Computed values

W2CrMoO12 (Pmm2); PET-MAD-S 1.6 (machine-learned potential) (remark: doubtful: the cell and its end members may not have kept one structure); enthalpy of mixing ΔH_mix from the Pmma end members WMoO₆ and WCrO₆ 17.20 meV/atom